DFT results

Formula; Symmetry; Case; Functional; Remark; Surface energy per unit area [J m-2]; experimental value
hcp Cd(101̄0); P6₃/mmc; film thickness 10.2 Å; r2SCAN+rVV10; doubtful: it includes the strain energy of another functional's geometry; 0.6; Cd (phase not stated): mean surface energy 0.67 J/m² (573 K)
AlN(110); Fm3̄m; film thickness 17.2 Å; PBE+D4; doubtful: it includes the strain energy of another functional's geometry; 3.8; -